Calculated properties

crystal, symmetry, system, functional, longest S–X distance (X = first-shell neighbor) [Å], ⟨ε_⊥⟩ [%]
orthorhombic Ti2NbMoS8, Pmm2, under uniaxial strain of +1% in the [100] direction, r2SCAN+rVV10, 2.477, -0.214